First-principles data

Compound & Space group & Case & Theory & Density of states within about 0.4 eV of the Fermi level [states/eV per atom] \\
\hline
InGa2SbBi2 & P3m1 & neutral Bi vacancy (next to 3 Ga and 1 In), 24-atom cell & LAK & 0.203 \\
rhombohedral Zr₃HfCN₃ & R3m & substitutional Ta on the Zr site (site 2 of 3), 1-in-12 replacement & DFT (PBEsol) & 0.300 \\
tetragonal Ni₂HfSi₂ & I4/mmm & - & DFT (PBE) & 0.534 \\
trigonal Ni₂SeS & P3m1 & substitutional P on the S site, 1-in-9 replacement & r2SCAN meta-GGA & 0.641 \\
rhombohedral NbSiC₂ & R3m & - & DFT (PBEsol) & 0.401 \\
hexagonal Al₃InC₃ & P-6m2 & substitutional Sn on the Al site (4-fold site), x_Sn = 8.33% & DFT-LDA & 0.221 \\
hexagonal InTiZrC & P-6m2 & - & r2SCAN meta-GGA & 0.313 \\
SnSi4C3Ge2 & Cm & neutral Ge-on-Si antisite (site 2 of 4), 30-atom cell & GFN1-xTB (tight binding) & 0.125 \\